DFT results

1. monoclinic Pd4In2SnSb (Pm, #6): r2SCAN meta-GGA near-Fermi-level density of states (DOS, window half-width ≈ 0.2 eV) 0.278 states/eV per atom
2. tetragonal WCr4 (I4/m, #87): BEEF-vdW near-Fermi-level density of states (DOS, window half-width ≈ 0.2 eV) 0.708 states/eV per atom